DFT results

DFT-PBE gives NaCl-type calcium telluride (under biaxial strain of +2% in the (001) plane) a computed lowest direct band-gap energy E_dir of 2.540 eV.
HSE06@PBE predicts that H2CdO2 [P-3m1, trigonal] has a computed lowest direct band-gap energy E_dir of 3.683 eV.
DFT-PBEsol predicts that Zn2MgTe3 [P3m1, trigonal] (lattice fixed to that of MgCd2Te3) has a computed lowest direct band-gap energy E_dir of 0.821 eV.
r2SCAN+rVV10 gives GaBP2 [P3m1, trigonal] a computed lowest direct band-gap energy E_dir of 1.326 eV.
HSE06@PBE predicts that B1 barium telluride has a computed lowest direct band-gap energy E_dir of 2.582 eV.
HSE06@PBE predicts that 2H-tin(IV) sulfide has a computed lowest direct band-gap energy E_dir of 2.557 eV. Experiment gives it a smallest direct gap of 2.88 eV (CdI2 type, single crystal, forbidden direct transitions, optical absorption).
DFT-r2SCAN gives delafossite copper indium oxide [R-3m, rhombohedral] a computed lowest direct band-gap energy E_dir of 1.230 eV.
GW (G₀W₀@PBE) predicts that SnSi5 [I-4m2, tetragonal] (under biaxial strain of +1.5% in the (001) plane) has a computed lowest direct band-gap energy E_dir of 0.753 eV.